Task: estimate the MACE-MPA-0 (machine-learned potential) result for L12-ordered Fe3Pt.
Answer: E_form -0.07 eV per atom

Q: What does GGA-PBE give for rhombohedral ordered SnS0.5Se0.5 in R-3m?
A: The E_form is -0.41 eV per atom.